First-principles data

Q: What does CCSD(T)//ωB97X-D3(BJ) give for the gas-phase dissociation TiCp(OH)2 → TiCp(OH) + OH (remark: not checked against measurements)?
A: The bond dissociation energy at 0 K is 4.99 eV.

Q: What does CCSD(T)//ωB97X-D3(BJ) give for the vapor-phase elimination of atomic F from ReOF5 to give ReOF4 (remark: not checked against measurements; some of this molecule's thresholds have a large triples correction)?
A: The bond dissociation energy at 0 K is 2.76 eV.

Q: What does r2SCAN-D4//ωB97X-D3(BJ) give for the gas-phase dissociation Co(CO)2(NO)(py) → Co(CO)2(py) + NO (py: pyridine) (remark: not checked against measurements)?
A: The bond dissociation energy at 0 K is 2.51 eV.

Q: What does r2SCAN-D4//ωB97X-D3(BJ) give for the gas-phase dissociation CrO2(OH)(OiPr) → CrO2(OiPr) + OH (remark: not checked against measurements; the double hybrid and the other functionals disagree)?
A: The bond dissociation energy at 0 K is 3.81 eV.

Task: estimate the r2SCAN-D4//ωB97X-D3(BJ) result for the gas-phase dissociation LaH(OEt)2 → La(OEt)2 + H (remark: not checked against measurements).
Answer: bond dissociation energy at 0 K 2.67 eV

Q: What does PBE0-D3(BJ)//ωB97X-D3(BJ) give for the gas-phase dissociation RhCp(vtms) → RhCp + SiMe3(vinyl) (vtms: vinyltrimethylsilane) (remark: not checked against measurements)?
A: The bond dissociation energy at 0 K is 2.30 eV.

Q: What does B2GP-PLYP-D3(BJ)//ωB97X-D3(BJ) give for the vapor-phase elimination of atomic Cl from SeCl(NiPr2) to give Se(NiPr2) (remark: not checked against measurements)?
A: The bond dissociation energy at 0 K is 2.43 eV.

Task: estimate the CCSD(T)//ωB97X-D3(BJ) result for the Fe(CO)2(N2) + CO dissociation channel of the isolated Fe(CO)3(N2) molecule (remark: not checked against measurements; some of this molecule's thresholds have a large triples correction; spin-contaminated; a ground state's spin is unsure).
Answer: bond dissociation energy at 0 K 1.52 eV